Task: estimate the r2SCAN on HSE06 geometries result for the (H_i–Nb_Hf) defect complex in monoclinic HfO2 (charge -1, spin 1/2, about C1 symmetry, nucleus: Nb with 1 H at 1.76 Å and 7 O at 2.08 to 2.32 Å, part of the defect and with the most spin) (remark: transition-metal guests' couplings missed their lab check; the orbital term is left out, and may be large; in a test radical the isotropic part was over 25% off the all-electron value).
Answer: dipolar ⁹³Nb hyperfine coupling T (A∥ = A_iso + 2T) -88.1 MHz